DFT results

[DFT-r2SCAN] O-vacancy defect near the interface of an amorphous Al2O3 film on amorphous InGa3Zn2O8, 0.7 Å into the amorphous Al2O3 from interface 1, total charge 0, reaction: the O vacancy + H2 → 2 H on its cations (remark: one path at one site in one model; not checked against measurements): energy of the transition state relative to the neutral site alone and H2 in the gas = 1.27 eV, energy of the final state relative to the neutral site alone and H2 in the gas = -0.85 eV
[harmonic transition-state theory on RPBE//rev-vdW-DF2] the reaction RhO(CH2CHCHCH2)* → RhO* + CH2CHCHCH2* on Rh(111) (remark: close to its periodic image, so may depend on the cell's size): log10 of the forward rate constant in s⁻¹ (200 °C) = 4.8, log10 of the forward rate constant in s⁻¹ (300 °C) = 6.1, log10 of the forward rate constant in s⁻¹ (400 °C) = 7.0, log10 of the backward rate constant in s⁻¹ (300 °C, per site at unit coverages) = 9.1